| compound | space group | system | theory | remark | result |
|---|---|---|---|---|---|
| TiPtSi2 | Pmn21 | - | r2SCAN+SOC | doubtful: it includes the strain energy of another functional's geometry | ΔE_f -0.56 eV/atom |
| CaAs₂(010) surface | P2₁/m | film 3.8 angstroms in thickness | SCAN | - | vacuum work function 4.11 eV |
| NiNbTa | Fmmm | - | PET-OMat-S (machine-learned potential) | - | ΔE_f -0.20 eV/atom |
| Co₂YLa | Amm2 | - | optPBE-vdW | - | DOS within ~0.4 eV of E_F 1.153 states/eV per atom |
| TiNi3 | P63/mmc | - | DFT-LDA | - | computed electronic band gap 0.00 eV |
| B2 NiAl | Pm-3m | Ir substituting for Ni, 1 in 16 | LDA (VWN) | - | DOS within ~0.4 eV of E_F 0.428 states/eV per atom |
| InYI₆ | - | two-dimensional crystal | r²SCAN | - | computed width of the largest electronic gap close to E_F 2.205 eV; computed energy separation between the highest filled and lowest empty states 2.205 eV |
| CoNbP | Pnma | - | r²SCAN | - | volume 12.6 Å3/atom |
| In₃Au₄Ba₂Sb | P4̄m2 | neutral v_Ba center, relative to the pure elements, supercell of 30 atoms | HSE | doubtful: it includes the strain energy of another functional's geometry | formation energy E_f 3.10 eV |
| Fe2Ge | I4/mmm | (101) surface, 11.3 Å film | GGA-PBEsol | - | vacuum work function 4.02 eV |
| SnGa₂Au₂ | P6₃/mmc | Al_Ga center, 1 out of 12 | HSE | doubtful: it includes the strain energy of another functional's geometry | energy of substitution -0.29 eV |
| HBiSe2O6 | Cmc21 | sheet, 1 layer | r2SCAN+D3(BJ) | doubtful | ionization potential (IP) 6.75 eV |